| Crystal | Symmetry | System | Functional | Remark | Result | lab value |
|---|---|---|---|---|---|---|
| layered alpha-AlLiO2 | - | Pb substituting for Al (Pb_Al), -0.75% (0001) biaxial strain ({111} of the parent cubic lattice), 1 out of 7 replaced | r²SCAN+D3(BJ) | doubtful: it includes the strain energy of another functional's geometry | energy of substitution 10.68 eV | - |
| tungsten hafnium titanium oxide WHfTi2O8 | P2 | - | DFT-r2SCAN | - | calculated band gap 0.00 eV | - |
| InAl2PAs2 | Cm | - | SevenNet-0+D3(BJ) (machine-learned potential) | - | shear modulus (VRH average) 28.44 GPa; Hill Young's modulus EH 75.57 GPa | - |
| zinc-blende CdSe | F-43m | (110) surface, 11.0 Å film | WC | - | ionization potential 5.72 eV | CdSe (wurtzite, P63mc): ionisation energy 6.62 eV ((110) face, photothreshold) |